P-site-doped InP (F-43m) with 6.1×10²⁰ O atoms per cm³ (3.12% of that sublattice) (periodically arranged neutral impurities, cell dimensions from r2SCAN+rVV10 for the undoped crystal, no spin-orbit interaction) was studied in TASK on r2SCAN geometries (remark: not checked against measurements; its carriers are neither clearly free nor bound), where its total moment μ_tot per dopant equals 0.92 Bohr magnetons, its spin magnetic moment at the O site equals -0.04 Bohr magnetons and its mag. moment on the atoms bonded to O equals 0.12 Bohr magnetons. Within LAK on r2SCAN geometries, ZnO:Nb (P63mc, [Nb] = 1.2×10²¹ cm⁻³, 2.78% of Zn sites) (periodic array of neutral dopants, at the undoped r2SCAN lattice, site symmetry m, no spin-orbit coupling) (remark: not checked against measurements; another form is close in energy, and other methods may prefer it) is found to have a total moment μ_tot per dopant of 1.89 Bohr magnetons, a spin magnetic moment at the Nb site of 1.42 Bohr magnetons and a mag. moment on the atoms bonded to Nb of 0.10 Bohr magnetons. Within HSE06 on r2SCAN geometries, In2O3 (Ia-3) with W on 6.25% of the In sites (1.9×10²¹ cm⁻³) (periodic array of neutral dopants, site beside 6 O, at the undoped r2SCAN lattice, site symmetry 2, no spin-orbit coupling) (remark: not checked against measurements; another form is close in energy, and other methods may prefer it) is found to have a total moment μ_tot per dopant of 1.51 Bohr magnetons, a spin magnetic moment at the W site of 1.52 Bohr magnetons and a mag. moment on the atoms bonded to W of -0.02 Bohr magnetons. Within LAK on r2SCAN geometries, hexagonal SiC (4H, P6₃mc) with 1.3×10²¹ Ga atoms/cm³ occupying 2.78% of the C positions (neutral dopant in a periodic supercell, hexagonal site with 4 Si neighbors, undoped r2SCAN lattice parameters, 3m site symmetry, without SOC) (remark: not checked against measurements; another form is close in energy, and other methods may prefer it) is found to have a total moment μ_tot per dopant of 1 Bohr magnetons, a spin magnetic moment at the Ga site of 0.27 Bohr magnetons and a mag. moment on the atoms bonded to Ga of 0.17 Bohr magnetons. GaN (P63mc) with Cd on 6.25% of the Ga sites (2.7×10²¹ cm⁻³) (periodic array of neutral dopants, at the undoped r2SCAN lattice, no spin-orbit coupling) was studied in HSE06 on r2SCAN geometries (remark: not checked against measurements; its carriers are neither clearly free nor bound), where its total moment μ_tot per dopant equals 1 Bohr magnetons, its spin magnetic moment at the Cd site equals 0.07 Bohr magnetons and its mag. moment on the atoms bonded to Cd equals 0.72 Bohr magnetons. 3C-SiC (space group F-43m) doped with 1.5×10²¹ cm⁻³ Al occupying 3.12% of the C sites (neutral dopants arranged periodically, fixed undoped r2SCAN cell, without spin-orbit interaction) was studied in HSE06 on r2SCAN geometries (remark: not checked against measurements), where its total moment μ_tot per dopant equals 1 Bohr magnetons, its spin magnetic moment at the Al site equals 0.14 Bohr magnetons and its mag. moment on the atoms bonded to Al equals 0.20 Bohr magnetons. hexagonal SiC (4H, P6₃mc) with 3.0×10²¹ Sb atoms/cm³ occupying 6.25% of the C positions (neutral dopant in a periodic supercell, hexagonal site with 4 Si neighbors, undoped r2SCAN lattice parameters, 3m site symmetry, without SOC) was studied in LAK on r2SCAN geometries (remark: not checked against measurements; another form is close in energy, and other methods may prefer it), where its total moment μ_tot per dopant equals 0.66 Bohr magnetons, its spin magnetic moment at the Sb site equals 0.08 Bohr magnetons and its mag. moment on the atoms bonded to Sb equals 0.10 Bohr magnetons. cubic SiC (3C, F-43m) doped with 4.5×10²⁰ cm⁻³ Ga (0.926% of the C sites) (neutral dopants arranged periodically, fixed undoped r2SCAN cell, without spin-orbit interaction) was studied in TASK on r2SCAN geometries (remark: not checked against measurements), where its total moment μ_tot per dopant equals 1 Bohr magnetons, its spin magnetic moment at the Ga site equals 0.23 Bohr magnetons and its mag. moment on the atoms bonded to Ga equals 0.17 Bohr magnetons. Within HSE06 on r2SCAN geometries, GaN:Ge (P63mc, [Ge] = 1.2×10²¹ cm⁻³, 2.78% of N sites) (neutral dopants arranged periodically, fixed undoped r2SCAN cell, without spin-orbit interaction) (remark: not checked against measurements) is found to have a total moment μ_tot per dopant of 1 Bohr magnetons, a spin magnetic moment at the Ge site of 0.27 Bohr magnetons and a mag. moment on the atoms bonded to Ge of 0.16 Bohr magnetons. GaN (P63mc) with Cd on 1.39% of the Ga sites (6.1×10²⁰ cm⁻³) (periodic array of neutral dopants, at the undoped r2SCAN lattice, no spin-orbit coupling) was studied in LAK on r2SCAN geometries (remark: not checked against measurements; its carriers are neither clearly free nor bound), where its total moment μ_tot per dopant equals 0.70 Bohr magnetons, its spin magnetic moment at the Cd site equals 0.03 Bohr magnetons and its mag. moment on the atoms bonded to Cd equals 0.26 Bohr magnetons. Within HSE06 on r2SCAN geometries, 4H-SiC (P63mc) with B on 2.78% of the C sites (1.3×10²¹ cm⁻³) (periodic array of neutral dopants, site beside 4 Si (quasi-cubic), at the undoped r2SCAN lattice, site symmetry 3m, no spin-orbit coupling) (remark: not checked against measurements; another form is close in energy, and other methods may prefer it; its carriers are neither clearly free nor bound) is found to have a total moment μ_tot per dopant of 1 Bohr magnetons, a spin magnetic moment at the B site of 0.18 Bohr magnetons and a mag. moment on the atoms bonded to B of 0.11 Bohr magnetons. cerium-doped R3m InGaZnO4 with a dopant concentration of 3.1×10²¹ cm⁻³ (25% of the gallium sites) (Ga and Zn ordered into separate layers, periodic impurities in the neutral charge state, lattice vectors from r2SCAN before doping, SOC off) was studied in r²SCAN (remark: not checked against measurements; its carriers are neither clearly free nor bound), where its total moment μ_tot per dopant equals 0.79 Bohr magnetons, its spin magnetic moment at the Ce site equals 0.57 Bohr magnetons and its mag. moment on the atoms bonded to Ce equals -0.04 Bohr magnetons. the P42/mnm phase of SnO2 in which tungsten substitutes for 3.12% of the tin atoms (8.6×10²⁰ dopants per cm³) (neutral dopants arranged periodically, fixed undoped r2SCAN cell, without spin-orbit interaction) was studied in TASK on r2SCAN geometries (remark: not checked against measurements; dopant states pin the Fermi level, so the carrier count is an estimate), where its total moment μ_tot per dopant equals 1.19 Bohr magnetons, its spin magnetic moment at the W site equals 1.02 Bohr magnetons and its mag. moment on the atoms bonded to W equals -0.16 Bohr magnetons. SiGe (F-43m) with N on 6.25% of the Ge sites (1.5×10²¹ cm⁻³) (ordered alloy, periodic array of neutral dopants, at the undoped r2SCAN lattice, site symmetry 3m, no spin-orbit coupling) was studied in r²SCAN (remark: not checked against measurements; another form is close in energy, and other methods may prefer it), where its total moment μ_tot per dopant equals 1 Bohr magnetons, its spin magnetic moment at the N site equals 0.06 Bohr magnetons and its mag. moment on the atoms bonded to N equals 0.24 Bohr magnetons. N-substituted Si3Ge (P-4m2, 6.25% of Ge atoms replaced, dopant density 7.5×10²⁰ cm⁻³) (ordered alloy, periodic array of neutral dopants, at the undoped r2SCAN lattice, site symmetry m, no spin-orbit coupling) was studied in r²SCAN (remark: not checked against measurements; another form is close in energy, and other methods may prefer it), where its total moment μ_tot per dopant equals 1 Bohr magnetons, its spin magnetic moment at the N site equals 0.05 Bohr magnetons and its mag. moment on the atoms bonded to N equals 0.23 Bohr magnetons. hexagonal SiC (4H, P6₃mc) with 3.0×10²¹ Te atoms/cm³ occupying 6.25% of the Si positions (charge-neutral periodic doping, quasicubic site bonded to 4 carbon atoms, cell fixed to the undoped r2SCAN lattice, dopant site symmetry m, no spin-orbit interaction) was studied in HSE06 on r2SCAN geometries (remark: not checked against measurements; its carriers are neither clearly free nor bound), where its total moment μ_tot per dopant equals 0.12 Bohr magnetons, its spin magnetic moment at the Te site equals 0.03 Bohr magnetons and its mag. moment on the atoms bonded to Te equals 0.04 Bohr magnetons.